| crystal | space group | case | theory | remark | result | experiment |
|---|---|---|---|---|---|---|
| LaRu3Pb2 | P6/mmm | - | DFT (PBE) | - | density of states within about 0.2 eV of the Fermi energy 1.187 states/eV per atom; DOS spin polarization near EF -21.75 %; largest local spin magnetic moment μ_spin 0.394 μB | - |
| LiRuIn2 | Fm-3m | - | WC | - | density of states within about 0.2 eV of the Fermi energy 0.493 states/eV per atom; Fermi velocity averaged over the Fermi surface 6.454 10⁵ m/s | - |
| Si3C | P-4m2 | (001) in-plane biaxial strain of +3.6% | WC | - | density of states within about 0.2 eV of the Fermi energy 0.072 states/eV per atom | - |
| GaBNSb | R3m | lattice fixed to that of AlBNSb | vdW-DF-C09 | - | density of states within about 0.2 eV of the Fermi energy 0.120 states/eV per atom | - |
| Ag4In2SnSb | Pmm2 | - | LAK | doubtful: it relaxed to a cell whose proportions differ from the given one's by over 8% | density of states within about 0.2 eV of the Fermi energy 0.409 states/eV per atom | - |
| Fe2Co4InAl | R-3m | +3.6% biaxial strain in the (0001) plane | DFT (PBE) | doubtful | density of states within about 0.2 eV of the Fermi energy 0.357 states/eV per atom; DOS spin polarization near EF 22.13 % | - |
| MoV2NbC4 | Pmm2 | external pressure of 5 GPa | rev-vdW-DF2 | - | density of states within about 0.2 eV of the Fermi energy 0.770 states/eV per atom | - |
| IrAsF | P3m1 | external pressure of 2 GPa | DFT-LDA | - | density of states within about 0.2 eV of the Fermi energy 0.970 states/eV per atom; Fermi velocity averaged over the Fermi surface 2.230 10⁵ m/s | - |
| WMoSi4 | P4/mmm | ε_[110] = +1%, uniaxial | DFT (PBEsol) | - | density of states within about 0.2 eV of the Fermi energy 0.085 states/eV per atom; E_strained − E_unstrained 1.851 meV per atom; uniaxial stress (tension positive) 4.470 GPa | - |
| NiFe | C2/m | +1.6% uniaxial strain along [001], other dimensions held | DFT (PBE) | - | density of states within about 0.2 eV of the Fermi energy 0.880 states/eV per atom; Fermi velocity averaged over the Fermi surface 3.016 10⁵ m/s; DOS spin polarization near EF -63.50 %; largest local spin magnetic moment μ_spin 2.651 μB; E_strained − E_unstrained 2.599 meV per atom; uniaxial stress (tension positive) 4.808 GPa | unstrained Fe0.5Ni0.5 (alloy, Fm-3m): ordered moment = 2.6 μB (for Fe, neutron diffraction and magnetometry) |
| GeGa2Te4 | R-3m | +2.4% (0001) biaxial strain, out-of-plane dimension fixed | DFT-LDA | - | density of states within about 0.2 eV of the Fermi energy 0.383 states/eV per atom; mean biaxial stress (tension positive) 2.602 GPa | - |
| FeNiB2 | Pmc21 | +0.75% shear strain between [001] and [010] | DFT (PBEsol) | doubtful | density of states within about 0.2 eV of the Fermi energy 0.228 states/eV per atom | - |
| NbSnSe4 | P-3m1 | - | DFT (PBE) | - | density of states within about 0.2 eV of the Fermi energy 0.378 states/eV per atom | - |
| NiAgAl2 | R-3m | - | WC | doubtful | density of states within about 0.2 eV of the Fermi energy 0.355 states/eV per atom | - |
| MoAsBr | P-6m2 | - | RPBE | - | density of states within about 0.2 eV of the Fermi energy 0.931 states/eV per atom | - |
| InZn4As3 | P4/mmm | - | PW91 | - | density of states within about 0.2 eV of the Fermi energy 0.159 states/eV per atom | - |